Calculated properties

- interstitial fluorine impurity just beneath the (111) face of rhodium, 1.8 × 10¹⁴ F atoms/cm², most stable position in the 2.15–4.3 Å depth range: rev-vdW-DF2 (remark: metastable, as a structure with a displaced host atom lies lower) maximum displacement of the host atoms 0.71 Å, host-lattice distortion energy E_dist 2.67 eV
- subsurface O interstitial at the Si-terminated NiSi₂(111) surface, 2.0 × 10¹⁴ O atoms/cm², most stable position in the 2.58–5.16 Å depth range: rev-vdW-DF2 (remark: a whole plane shifted sideways, so it may depend on the slab's size) maximum displacement of the host atoms 0.59 Å, host-lattice distortion energy E_dist 1.85 eV